Crystal; Case; Method; Remark; C_Q(⁷¹Ga) [MHz]; EFG asymmetry parameter η
amorphous-phase InGaZnO₄; "Ga atom (with a share of the trapped electrons; neighbours O at 1.90, 1.92 and 1.94 Å; nearest metal Zn at 2.59 Å; 3.98 Å from the defect) at an O vacancy holding one H (charge -1; as H on metal; the missing O was bonded to 1 In, 2 Ga and 1 Zn; nearest metals Ga at 1.8 Å, Ga at 2.1 Å, In at 2.3 Å, Zn at 2.4 Å and In at 3.7 Å)"; r2SCAN; "such values missed their lab check; a learned potential made the glass; metals trap two of the electrons, and in HSE06 such forms are almost never as stable as charge +1"; 10.5; 0.34